Crystal & System & Method & Remark & Result \\
\hline
C in place of one Ta atom 4.0 Å below the Al-terminated Al3Ta(110) surface & C relaxes off the site & rev-vdW-DF2 & - & vertical offset of C above the highest atoms of the clean substrate -2.63 Å; C off-centering distance 1.85 Å; r(C–nearest Al) 1.96 Å; r(C–nearest Ta) 2.13 Å; Bader charge of the carbon atom -2.61 e; largest shift in a host atom's position 0.18 Å \\
subsurface interstitial C under the Ru(10-10) surface & 1.4 C atoms/nm², most stable site up to 2.15 Å deep & rev-vdW-DF2 & - & vertical offset of C above the highest atoms of the clean substrate -0.71 Å; r(C–nearest Ru) 1.86 Å; Bader charge of the carbon atom -0.65 e \\
C in place of one Si atom 1.5 Å below the Si-terminated IrSi(011) surface & axes b < a < c & rev-vdW-DF2 & - & vertical offset of C above the highest atoms of the clean substrate -1.60 Å; C off-centering distance 0.68 Å; r(C–nearest Ir) 1.98 Å; Bader charge of the carbon atom -0.46 e; largest shift in a host atom's position 0.89 Å \\
Si-terminated NbSi$_2$(10$\bar{1}$2) slab with C substituted at one Si site 1.9 Å below the surface & C relaxes off the site & rev-vdW-DF2 & - & vertical offset of C above the highest atoms of the clean substrate -0.72 Å; C off-centering distance 1.20 Å; r(C–nearest Si) 1.93 Å; r(C–nearest Nb) 2.19 Å; Bader charge of the carbon atom -1.84 e; largest shift in a host atom's position 0.14 Å \\
Ru/Si-terminated CsCl-type RuSi(110) with one Ru atom replaced by C at a depth of 4.2 Å & C relaxes off the site & rev-vdW-DF2 & - & vertical offset of C above the highest atoms of the clean substrate -3.15 Å; C off-centering distance 2.09 Å; r(C–nearest Si) 1.80 Å; r(C–nearest Ru) 2.09 Å; Bader charge of the carbon atom -1.77 e; largest shift in a host atom's position 0.38 Å \\
subsurface interstitial C under the Si-terminated C54-TiSi2(111) surface & axes a < b < c, 1.5 C atoms/nm², most stable site 2.15 to 4.3 Å deep & rev-vdW-DF2 & the clean surface is partly reconstructed & vertical offset of C above the highest atoms of the clean substrate -3.31 Å; r(C–nearest Si) 1.93 Å; Bader charge of the carbon atom -2.46 e \\
C in place of one W atom 2.2 Å below the W(110) surface & C relaxes off the site & rev-vdW-DF2 & - & vertical offset of C above the highest atoms of the clean substrate -1.21 Å; C off-centering distance 1.41 Å; r(C–nearest W) 2.08 Å; Bader charge of the carbon atom -1.31 e; largest shift in a host atom's position 0.42 Å \\
C in place of one Ir atom 0.7 Å below the stepped Ir(211) surface & C relaxes off the site & rev-vdW-DF2 & metastable, as a structure with a displaced host atom lies over 1 eV lower & vertical offset of C above the highest atoms of the clean substrate -2.00 Å; C off-centering distance 1.71 Å; r(C–nearest Ir) 1.99 Å; Bader charge of the carbon atom -0.50 e; largest shift in a host atom's position 0.16 Å \\
substitutional C on the Ta site 0.6 Å below the N-terminated ε-TaN(10$\bar{1}$1) surface & C relaxes off the site & rev-vdW-DF2 & - & vertical offset of C above the highest atoms of the clean substrate -0.16 Å; C off-centering distance 1.35 Å; r(C–nearest N) 1.26 Å; Bader charge of the carbon atom 0.23 e; largest shift in a host atom's position 0.40 Å \\
single carbon atom substituted into the rhodium lattice 4.0 Å beneath the (110) face & C relaxes off the site & rev-vdW-DF2 & - & vertical offset of C above the highest atoms of the clean substrate -5.18 Å; C off-centering distance 1.77 Å; r(C–nearest Rh) 1.96 Å; Bader charge of the carbon atom -0.44 e; largest shift in a host atom's position 0.11 Å \\
one C atom filling a single Al vacancy 4.2 Å beneath the Al/Ru-terminated (110) facet of RuAl & C relaxes off the site & rev-vdW-DF2 & - & vertical offset of C above the highest atoms of the clean substrate -3.43 Å; C off-centering distance 1.15 Å; r(C–nearest Ru) 2.02 Å; r(C–nearest Al) 2.12 Å; Bader charge of the carbon atom -0.85 e; largest shift in a host atom's position 0.29 Å \\
Si-terminated CoSi$_2$(111) slab with C substituted at one Si site 1.5 Å below the surface & - & rev-vdW-DF2 & a whole plane shifted sideways, so it may depend on the slab's size & vertical offset of C above the highest atoms of the clean substrate -1.44 Å; C off-centering distance 0.77 Å; r(C–nearest Co) 1.93 Å; r(C–nearest Si) 2.13 Å; Bader charge of the carbon atom -1.14 e; largest shift in a host atom's position 0.91 Å \\
Si-terminated Mo$_3$Si(110) slab with C substituted at one Si site 3.2 Å below the surface & C relaxes off the site & rev-vdW-DF2 & - & vertical offset of C above the highest atoms of the clean substrate -2.13 Å; C off-centering distance 1.16 Å; r(C–nearest Mo) 1.95 Å; Bader charge of the carbon atom -1.12 e; largest shift in a host atom's position 0.34 Å \\
transition state for inward diffusion of C at RhAl(110) with mixed Al/Rh termination & 1.3 C atoms/nm², between its most stable site up to 2.15 Å deep and that 2.15 to 4.3 Å deep & rev-vdW-DF2 & - & vertical offset of C above the highest atoms of the clean substrate -3.13 Å; r(C–nearest Rh) 1.92 Å; r(C–nearest Al) 1.96 Å; Bader charge of the carbon atom -1.56 e \\
activated complex for carbon diffusion into the silicon-terminated (011) face of PtSi & axes b < a < c, 1.3 C atoms/nm², between its most stable site up to 2.37 Å deep and that 2.37 to 4.73 Å deep & rev-vdW-DF2 & - & vertical offset of C above the highest atoms of the clean substrate -2.72 Å; r(C–nearest Si) 1.83 Å; r(C–nearest Pt) 2.15 Å; Bader charge of the carbon atom -1.95 e \\
subsurface interstitial C under the Al/Ni-terminated NiAl(110) surface & 1.4 C atoms/nm², most stable site up to 2.15 Å deep & rev-vdW-DF2 & - & vertical offset of C above the highest atoms of the clean substrate -0.76 Å; r(C–nearest Ni) 1.91 Å; r(C–nearest Al) 1.95 Å; Bader charge of the carbon atom -1.69 e \\
one C atom filling a single Co vacancy 3.0 Å beneath the Co/Si-terminated (100) facet of CoSi & C relaxes off the site & rev-vdW-DF2 & metastable, as the impurity lies lower away from the site & vertical offset of C above the highest atoms of the clean substrate -1.51 Å; C off-centering distance 1.93 Å; r(C–nearest Si) 1.90 Å; r(C–nearest Co) 2.05 Å; Bader charge of the carbon atom -1.80 e; largest shift in a host atom's position 0.93 Å \\
interstitial C atom beneath the Pd(100) surface & 1.6 C atoms/nm², most stable site up to 2.15 Å deep & rev-vdW-DF2 & - & vertical offset of C above the highest atoms of the clean substrate -1.80 Å; r(C–nearest Pd) 2.00 Å; Bader charge of the carbon atom -0.28 e \\
C in place of one Si atom 2.5 Å below the Ni/Si-terminated NiSi(111) surface & axes b < a < c & rev-vdW-DF2 & metastable, as a structure with a displaced host atom lies lower & vertical offset of C above the highest atoms of the clean substrate -2.68 Å; C off-centering distance 0.33 Å; r(C–nearest Ni) 1.90 Å; Bader charge of the carbon atom -0.71 e; largest shift in a host atom's position 0.56 Å \\
Si-terminated NiSi$_2$(111) slab with C substituted at one Si site 4.6 Å below the surface & C relaxes off the site & rev-vdW-DF2 & a whole plane shifted sideways, so it may depend on the slab's size & vertical offset of C above the highest atoms of the clean substrate -4.84 Å; C off-centering distance 0.96 Å; r(C–nearest Si) 1.92 Å; r(C–nearest Ni) 2.14 Å; Bader charge of the carbon atom -1.49 e; largest shift in a host atom's position 0.41 Å \\
C replacing one Ni atom at a depth of 4.4 Å in Ni-terminated δ-Ni$_2$Si(100) & axes b < a < c, C relaxes off the site & rev-vdW-DF2 & - & vertical offset of C above the highest atoms of the clean substrate -2.83 Å; C off-centering distance 1.75 Å; r(C–nearest Si) 1.80 Å; r(C–nearest Ni) 1.84 Å; Bader charge of the carbon atom -1.25 e; largest shift in a host atom's position 0.31 Å \\
C/Ta(110) penetration TS & 1.6 C atoms/nm², between its most stable site on the surface and that up to 2.15 Å deep & rev-vdW-DF2 & - & vertical offset of C above the highest atoms of the clean substrate -0.33 Å; r(C–nearest Ta) 2.03 Å; Bader charge of the carbon atom -1.56 e \\
interstitial C atom beneath the Mo(110) surface & 1.8 C atoms/nm², most stable site up to 2.15 Å deep & rev-vdW-DF2 & - & vertical offset of C above the highest atoms of the clean substrate -0.80 Å; r(C–nearest Mo) 1.95 Å; Bader charge of the carbon atom -1.35 e \\
C in place of one Ti atom 4.2 Å below the TiN(100) surface & C relaxes off the site & rev-vdW-DF2 & run without spin, though it may be magnetic & vertical offset of C above the highest atoms of the clean substrate -4.82 Å; C off-centering distance 0.90 Å; r(C–nearest N) 1.40 Å; Bader charge of the carbon atom 1.12 e; largest shift in a host atom's position 0.40 Å \\
single carbon atom substituted into the niobium lattice 4.6 Å beneath the (110) face & C relaxes off the site & rev-vdW-DF2 & - & vertical offset of C above the highest atoms of the clean substrate -4.60 Å; C off-centering distance 1.43 Å; r(C–nearest Nb) 2.16 Å; Bader charge of the carbon atom -1.51 e; largest shift in a host atom's position 0.36 Å \\